Simulation summary

Task: estimate the transition-state theory on r2SCAN+rVV10 result for one N2 molecule in non-crystalline GeSe₂ (at one cell's bottleneck, centred 2.51 Å from the nearest atom of the undisturbed glass, closest contact N to Se 2.97 Å) (remark: not checked against measurements; a learned potential made the glass; uncertain by an order of magnitude or more; a real film may be far more permeable).
Answer: log₁₀[P/(mol m⁻¹ s⁻¹ Pa⁻¹)] (that cell, dilute gas, 25 °C) -26.0, log₁₀[P/(mol m⁻¹ s⁻¹ Pa⁻¹)] (that cell, dilute gas, 200 °C) -21.8 and log₁₀[P/(mol m⁻¹ s⁻¹ Pa⁻¹)] (that cell, dilute gas, 400 °C) -19.6

Q: What does harmonic transition-state theory on r2SCAN+rVV10//rev-vdW-DF2 give for OC(O)CCO(a) → CC(O)O(a) + CO(a) on the iridium (100) surface (remark: the same calculation in rev-vdW-DF2 missed its lab check on barriers)?
A: The base-10 logarithm of the forward reaction rate constant in s⁻¹ at 200 °C is 8.9, the base-10 logarithm of the forward reaction rate constant in s⁻¹ at 300 °C is 9.6, the base-10 logarithm of the forward reaction rate constant in s⁻¹ at 400 °C is 10.1 and the log₁₀(k_−1/s⁻¹), reverse step, per site with θ = 1 for each reacting adsorbate, T = 300 °C is 0.0.

Q: What does r2SCAN+rVV10 give for ZrCp(NMe2)3 adsorbed on α-cristobalite SiO2(101) with 4.9 F per nm² (coverage 0.61 per nm², intact) (remark: at best metastable, as a reacted form is lower in r2SCAN+rVV10)?
A: The shortest non-bonded adsorbate Zr to surface F distance is 3.48 Å, the largest change in Zr-C bond length on adsorption is -0.045 Å and the largest change in Zr-N bond length on adsorption is 0.026 Å.

Task: estimate the r²SCAN result for an O atom (bonded to 1 In, 1 Ga and 1 Zn; 3.44 Å from the defect) at an O vacancy holding one H (charge -1; as H on metal; the missing O was bonded to 3 In; nearest metals In at 1.7 Å, In at 1.8 Å, In at 2.2 Å, Zn at 3.1 Å and In at 3.2 Å) in amorphous InGaZnO₄ (a-InGaZnO₄) (remark: such values missed their lab check; a learned potential made the glass; it may ionize in a larger cell; metals trap two of the electrons, and in HSE06 such forms are almost never as stable as charge +1).
Answer: ¹⁷O quadrupolar coupling constant C_Q 4.80 MHz and asymmetry parameter η of the electric field gradient tensor 0.88

Q: What does PBEsol on r2SCAN geometries give for vacancy-mediated migration of beryllium in hexagonal TaSi₂ in P6₂22 (on Si's site, paired with a vacancy of Si) (remark: not checked against measurements; activation energies built on it missed their lab check)?
A: The migration barrier within the (001) plane is 0.91 eV, the upper limit on the migration energy for diffusion in all three dimensions is 1.21 eV and the energy of the highest solute–vacancy exchange transition state above the lowest-energy solute–vacancy pair is 0.87 eV.

Task: estimate the DD-r2SCAN result for the complex formed by hydrogen at an interstitial site and substitutional yttrium on the zirconium site (Hᵢ–Y_Zr) in ordered Hf₀.₅Zr₀.₅O₂ in Pc (net spin 1 μB at charge -1 and 0 μB at charge -2, in a metastable form at charge -2) (remark: one charge is never the lowest (negative U); such values missed their lab check).
Answer: structural relaxation energy of the q = -1 state from the atomic positions of the q = -2 state 2.18 eV

Q: What does r2SCAN+rVV10 give for rock salt AlN with C on 4.17% of the anion sites and O on 4.17% of the anion sites (stress-free, Al48C2N44O2 cell)?
A: The ECN(C) is 6.0 and the average bond length of C is 1.997 Å.

Q: What does r2SCAN on HSE06 geometries give for the complex formed by hydrogen at an interstitial site and substitutional magnesium on the aluminum site (Hᵢ–Mg_Al) in wurtzite AlN (charge +1, spin 1/2, about Cs symmetry, nucleus: Mg with 4 N at 1.98 to 2.23 Å, part of the defect, 2.23 Å from the atom with the most spin) (remark: the isotropic part lacks core polarization)?
A: The isotropic part of the ²⁵Mg hyperfine tensor is 7.59 MHz and the b(²⁵Mg) = (A∥ − a)/2 is -1.50 MHz.